Calculated properties

When Ga replacing Mo (Ga_Mo) in molybdenum monocarbide (P-6m2, No. 187) (element-rich limits at μ_i = μ_i(pure element) or where a vacancy formation energy reaches zero, other compounds neglected) is calculated with optB86b-vdW on r²SCAN geometries (remark: not checked against measurements), the solution energy (Mo-rich, Ga from bulk Ga) is 4.22 eV and the solution energy (C-rich, Ga from bulk Ga) is 3.77 eV. We ran LAK on r²SCAN geometries on an In atom (bonded to 6 O; 3.35 Å from the defect) at an O vacancy with one H 2.2 Å away (charge -1; as H on metal; the missing O was bonded to 2 In and 1 Zn; the metals nearest to the vacant site are In at 1.6 Å, In at 1.8 Å, Zn at 2.3 Å, In at 3.2 Å and In at 3.3 Å) in amorphous In-Zn mixed oxide with a molar In-to-Zn ratio of 1:1 (remark: such values missed their lab check, which had only other elements; a learned potential made the glass; the structure isn't a minimum in HSE06; it may ionize in a larger cell; metals trap two of the electrons, and in HSE06 such forms are almost never as stable as charge +1) and found that its quadrupole coupling C_Q of ¹¹⁵In is -163 MHz. When P replacing Si neighboring Zr replacing Si (P_Si–Zr_Si) in α-quartz silica (P3₂21, No. 154) (charge 0, spin 1/2, about C1 symmetry, nucleus: O with 1 Si at 1.63 Å, 1 P at 1.73 Å and 1 Zr at 2.76 Å, 1.73 Å from the atom with the most spin) is calculated with HSE06 hybrid DFT (remark: this charge is never the stable one), the net p spin on the atom (in its PAW sphere) is 0.128 electrons. We ran harmonic transition-state theory on r²SCAN+rVV10//rev-vdW-DF2 on the reaction AlH3(N(CH3)3)* → AlH3* + N(CH3)3* on Al-terminated Al3Ti(110) precovered with 15.0 F per nm² (slab area 1.4 × 10⁻¹⁴ cm² per cell) (remark: the same calculation in rev-vdW-DF2 missed its lab check on clean surfaces' barriers; the surface itself rearranges; the layer rearranges into a lower form than its reference; an adsorbed state may be short-lived; it may split as it lands; counts from the reactant's rearranged layer; may include a further rebuilding of the surface; may be too fast, as any rise to the separated fragments isn't counted) and found that its log10 of the forward rate constant in s⁻¹ (200 °C) is -3.3, its log10 of the forward rate constant in s⁻¹ (300 °C) is -0.5 and its log10 of the forward rate constant in s⁻¹ (400 °C) is 1.4. We ran harmonic transition-state theory on r²SCAN+rVV10//rev-vdW-DF2 on the reaction CCHCH2CHCCHCHCO* → CHCHCCHCH2CHC* + CO* on Pt(111) (remark: the same calculation in rev-vdW-DF2 missed its lab check on barriers) and found that its log10 of the forward rate constant in s⁻¹ (200 °C) is 5.0, its log10 of the forward rate constant in s⁻¹ (300 °C) is 6.6, its log10 of the forward rate constant in s⁻¹ (400 °C) is 7.7 and its log10 of the backward rate constant in s⁻¹ (300 °C, per site at unit coverages) is -0.8. We ran rev-vdW-DF2 on the reaction Mo((CH3)3CN)2(N(CH3)2)2* + O* → Mo(CH3C(CH2)(CH3)N)((CH3)3CN)(N(CH3)2)2* + OH* on Mo(321) precovered with 7.8 O per nm² (slab area 1.67 × 10⁻¹⁴ cm² per cell) (remark: this method missed its lab check on clean surfaces' barriers; the layer rearranges into a higher form than its reference, and a lower one may exist; the clean surface's cell may differ in width) and found that its energy of the transition state less that on the clean surface, both relative to the gas is 1.98 eV. When MgZnO₂ (Pmc2₁) with 3.12% Ce on the Zn site, 6.6×10²⁰ Ce atoms/cm³ (ordered alloy phase, periodic dopants in the neutral charge state, undoped r2SCAN lattice vectors, spin-orbit effects omitted) is calculated with TASK on r²SCAN geometries (remark: the same calculation in HSE06 missed its lab check), the calculated change in the band gap (undoped host with as many electrons in jellium) is -0.048 eV, the rise of the absorption edge (undoped host with as many electrons in jellium) is 0.652 eV, the optical effective mass (undoped host with as many electrons in jellium) is 0.456 m_e and the unscreened plasma energy (undoped host with as many electrons in jellium) is 1.41 eV. We ran ωB97X-D3(BJ) on the gas-phase abstraction by Cl from the nickel complex Ni(tmeda)Cl₂, yielding Ni(CH₃N(CH₃)CH₂CHN(CH₃)CH₃)Cl₂ and HCl (tmeda: tetramethylethylenediamine) (remark: spin-contaminated) and found that its Hirshfeld charge on the Ni in the first product is 0.19 e. We ran BEEF-vdW on rev-vdW-DF2 geometries on an ordered monolayer of the phosphonic acid C12H24F3O3P (R-PO(OH)2 → RPO3H* + ½ H2, R = 12,12,12-trifluorododecyl) on bare Au(111) (4.58 molecules per nm², 1 per cell) (remark: this kind of calculation missed its lab check; such changes were mostly too negative; without the herringbone reconstruction) and found that its change in work function on coating is 0.58 eV. We ran PBEsol on HSE06 geometries on Os replacing Ti (Os_Ti) in tetragonal strontium titanate (charge +2, spin 1, about C1 symmetry, nucleus: Ti with 6 O at 1.88 to 2.01 Å, 3.94 Å from the atom with the most spin) (remark: not checked against measurements; some of the distortion may be the host's own) and found that its quadrupole coupling eQVzz/h of ⁴⁷Ti is 9.72 MHz. When a missing S atom (v_S) in tungstenite (tungsten disulfide) (P6₃/mmc, No. 194) (net spin moment: 0 μB for charge 0, 1 μB for charge -1) is calculated with HSE06 + one-dimensional multiphonon theory (remark: from an extrapolated curve; other routes probably dominate; such values missed their lab check badly, and real capture can be far faster), the direct multiphonon capture cross-section at 300 K (electron capture at charge 0) is 1.2e-18 cm², the direct multiphonon capture cross-section at 150 K (electron capture at charge 0) is 2.1e-20 cm², the direct multiphonon capture cross-section at 450 K (electron capture at charge 0) is 9.6e-18 cm², the direct multiphonon capture coefficient at 300 K (electron capture at charge 0) is 1.9e-11 cm³/s and the activation energy of the capture cross-section near 300 K (electron capture at charge 0) is 0.15 eV. We ran ωB97M-V//ωB97X-D3(BJ) on the dissociation of Fe(CO)₄(PF₃)⁺ into Fe(CO)₄⁺ and PF₃ in the gas phase (remark: not checked against measurements; far from the other functionals; the double hybrid and the other functionals disagree; a ground state's spin is unsure) and found that its dissociation energy at 0 K is 0.97 eV.